Task: estimate the r2SCAN+rVV10 result for HfCl4 adsorbed on a full inhibitor layer of C6H6 (bound by C6H6 → C6H6*; 2.5 per nm²) on bare Ru(0001) surface (1.57 nm² supercell).
Answer: shortest distance from the molecule's Hf to an inhibitor's C 2.94 Å, height of the precursor's Hf above the undisturbed layer's top heavy atom 2.9 Å and net Bader charge of the adsorbed molecule -0.07 e